Calculated properties

BEEF-vdW gives orthorhombic Ni$_{3}$La$_{3}$Ge$_{2}$ [#63] (remark: doubtful: it includes the strain energy of another functional's geometry) an E$_{f}$ of -0.57 eV/atom.
r2SCAN+SOC predicts that orthorhombic AlRu$_{2}$La$_{2}$ [#71] (remark: doubtful: it includes the strain energy of another functional's geometry) has an E$_{f}$ of -0.41 eV/atom.
r²SCAN predicts that tetragonal Ta$_{2}$TiSi$_{2}$ [#127] has an E$_{f}$ of -0.73 eV/atom.
vdW-DF-cx predicts that orthorhombic HfLiScSe$_{4}$ [#74] (remark: doubtful: it includes the strain energy of another functional's geometry) has an E$_{f}$ of -1.48 eV/atom.
rev-vdW-DF2 predicts that monoclinic ordered As$_{2}$Te$_{1.5}$S$_{1.5}$ [#8] has an E$_{f}$ of -0.10 eV/atom.
optB86b-vdW gives IrRh6Co7 [P3m1] an E$_{f}$ of 0.07 eV/atom.
GGA-PBEsol predicts that MgYZn [P-62m] has an E$_{f}$ of -0.28 eV/atom.
PET-MAD-S 1.6 (machine-learned potential) gives Ba3CaSn2Sb4 [C2] an E$_{f}$ of -0.90 eV/atom.
GGA-PBEsol gives orthorhombic Al$_{5}$GaCo$_{6}$ [#65] an E$_{f}$ of -0.57 eV/atom.
r2SCAN+D4 gives RbCaCl3 [P4/mbm] (remark: doubtful: it includes the strain energy of another functional's geometry) an E$_{f}$ of -2.60 eV/atom.
r2SCAN+D3(BJ) gives monoclinic Sc$_{3}$LaI$_{4}$Br$_{4}$ [#8] an E$_{f}$ of -1.77 eV/atom.
r2SCAN+SOC gives monoclinic Sn$_{2}$ZnSr [#11] (remark: doubtful: it includes the strain energy of another functional's geometry) an E$_{f}$ of -0.46 eV/atom.
MACE-MPA-0 (machine-learned potential) gives monoclinic ordered ScSi$_{0.75}$Ge$_{0.25}$ [#8] an E$_{f}$ of -0.83 eV/atom.
PET-OMat-S (machine-learned potential) gives orthorhombic GaFe$_{4}$V$_{3}$ [#47] an E$_{f}$ of -0.18 eV/atom.
GGA-PBEsol predicts that orthorhombic NiCo$_{3}$Yb$_{2}$Si$_{4}$ [#21] has an E$_{f}$ of -0.80 eV/atom.
BEEF-vdW predicts that Rh4Co [R-3m] (remark: doubtful: it includes the strain energy of another functional's geometry) has an E$_{f}$ of 0.06 eV/atom.